DFT results

1. Cu(111) (clean surface), tetrakis(dimethylamido)hafnium adsorbed on a full inhibitor layer of 1-octanethiol (bound by OctSH → C8H17S* + ½ H2; 6.1 per nm²), less one molecule per cell,, 1.48 nm² supercell: optB88-vdW//r²SCAN+rVV10 (remark: not checked against measurements) molecular adsorption energy (negative if bound) -0.82 eV
2. bare Ru(10-10), HfCl4 adsorbed, 0.92 nm² cell: rev-vdW-DF2//r²SCAN+rVV10 (remark: this method missed its lab check on desorption; its electronic state is in doubt; r2SCAN+rVV10's magnetism here may be an artefact) molecular adsorption energy (negative if bound) -3.94 eV
3. W(110) (clean surface), bis(diethylamino)silane adsorbed on a full inhibitor layer of butanethiol (bound by BuSH → C4H9* + S* + ½ H2; 2.7 per nm²), 1.48 nm² supercell: rev-vdW-DF2//r²SCAN+rVV10 (remark: not checked against measurements) molecular adsorption energy (negative if bound) -0.84 eV
4. amorphous SiO2 with 4.1 OH per nm², MoO2Cl2 adsorbed on a full inhibitor layer of methanesulfonic acid (bound by MeSO3H + OH* → CH3SO3* + H2O; 3.4 per nm²), less one molecule per cell,, 1.45 nm² cell: HSE06-D3(BJ)//r²SCAN+rVV10 (remark: not checked against measurements; one patch of a glass that a learned potential made; the slab has a lower form) molecular adsorption energy (negative if bound) -0.83 eV
5. a-Ta₂O₅ with an OH site density of 4.7 sites/nm², HfCl4 adsorbed on a full inhibitor layer of acetylacetone (enol) (bound by Hacac + OH* → C5H7O2* + H2O; 3.1 per nm²), 1.27 nm² supercell: HSE06-D3(BJ)//r²SCAN+rVV10 (remark: not checked against measurements; one patch of a glass that a learned potential made; the slab has a lower form) molecular adsorption energy (negative if bound) -1.87 eV
6. Mo(110) (clean surface), H2 adsorbed on a full inhibitor layer of benzenethiol (bound by PhSH → C6H5* + S* + ½ H2; 2.0 per nm²), 1.54 nm² supercell: r²SCAN+rVV10 (remark: this method missed its lab check on layers' densities and losses) molecular adsorption energy (negative if bound) -0.08 eV
7. a-HfO₂ with an OH site density of 6.7 sites/nm², acetylacetone (enol) adsorbed, 1.19 nm² supercell: r²SCAN+rVV10 (remark: not checked against measurements; one patch of a glass that a learned potential made) molecular adsorption energy (negative if bound) -1.41 eV
8. a-Al₂O₃ with an OH site density of 7.2 sites/nm², MoO2Cl2 adsorbed on a full inhibitor layer of butylamine (bound by BuNH2 + OH* → C4H10N* + H2O; 3.6 per nm²), less one molecule per cell,, 1.11 nm² supercell: ωB97M-V//r²SCAN+rVV10 (remark: not checked against measurements; one patch of a glass that a learned potential made; the slab has a lower form) molecular adsorption energy (negative if bound) -1.31 eV
9. bare TiN(100), tetrakis(dimethylamido)zirconium adsorbed on a full inhibitor layer of acetic acid (bound by AcOH → C2H3O2* + ½ H2; 5.6 per nm²), 1.78 nm² cell: rev-vdW-DF2//r²SCAN+rVV10 (remark: not checked against measurements; its electronic state is in doubt) molecular adsorption energy (negative if bound) -0.32 eV
10. Si(100)-(2×1):H with one H per dimer atom, B2H6 adsorbed, 1.18 nm² supercell: ωB97M-V//r²SCAN+rVV10 (remark: not checked against measurements) molecular adsorption energy (negative if bound) -0.26 eV
11. amorphous Si3N4 with 4.3 NH2 and 4.3 NH per nm², tetrakis(tert-butoxo)hafnium adsorbed on a full inhibitor layer of butanal (bound by butanal → C4H8O*; 0.9 per nm²), 1.16 nm² cell: ωB97M-V//r²SCAN+rVV10 (remark: not checked against measurements; crowded by its periodic images; one patch of a glass that a learned potential made; the slab has a lower form) molecular adsorption energy (negative if bound) -1.64 eV
12. clean TiSi₂(001) with the C54 structure, tricarbonyl(trimethylenemethane)ruthenium adsorbed on a full inhibitor layer of butanal (bound by butanal → C4H7O* + H*; 3.8 per nm²), less one molecule per cell,, 1.57 nm² supercell: rev-vdW-DF2//r²SCAN+rVV10 (remark: not checked against measurements; the inhibitors move aside, over an unknown barrier; the slab has a lower form) molecular adsorption energy (negative if bound) -0.59 eV
13. amorphous WO3 with 4.1 OH per nm² (a model of tungsten's native oxide), (1,3-cyclohexadiene)(p-cymene)ruthenium adsorbed, 1.46 nm² cell: optB88-vdW//r²SCAN+rVV10 (remark: not checked against measurements; an electron probably moves on adsorption; one patch of a glass that a learned potential made; the adsorbed molecule is an ion) molecular adsorption energy (negative if bound) -1.47 eV